Simulation summary

With PBE, we obtain for Sn3Zn3As4 (P-42m, No. 111) (remark: doubtful: it relaxed to a cell whose proportions differ from the given one's by over 8%) a near-Fermi-level density of states (DOS, window half-width ≈ 0.2 eV) of 0.246 states/eV per atom.